Computed values

r2SCAN+rVV10 on rescaled r2SCAN geometries predicts that S trapped at a vacancy in Ti in No. 194 (vacancies in equilibrium, under 1 bar of S2, if no compound forms) (remark: not checked against measurements; beyond the dilute limit, so only a formal value) has a log₁₀ c_eq (dissolved S atoms per host atom, T = 100 °C) of 22.7, a log₁₀ c_eq (dissolved S atoms per host atom, T = 400 °C) of 10.8 and a log₁₀ c_eq (dissolved S atoms per host atom, T = 800 °C) of 5.3.

RPBE on rescaled r2SCAN geometries predicts that sulfur in an interstitial position in RuO2 in No. 136 (under 1 bar each of H2S and H2, if no compound forms) (remark: not checked against measurements; run without spin, though r2SCAN would give the crystal moments) has a log₁₀ c_eq (dissolved S atoms per host atom, T = 100 °C) of -56.7, a log₁₀ c_eq (dissolved S atoms per host atom, T = 400 °C) of -32.9 and a log₁₀ c_eq (dissolved S atoms per host atom, T = 800 °C) of -21.8.

PBEsol on rescaled r2SCAN geometries predicts that S trapped at a vacancy in Ta in No. 229 (vacancies in equilibrium, under 1 bar each of H2S and H2, if no compound forms) (remark: not checked against measurements) has a log₁₀ c_eq (dissolved S atoms per host atom, T = 100 °C) of -4.6, a log₁₀ c_eq (dissolved S atoms per host atom, T = 400 °C) of -3.2 and a log₁₀ c_eq (dissolved S atoms per host atom, T = 800 °C) of -2.4.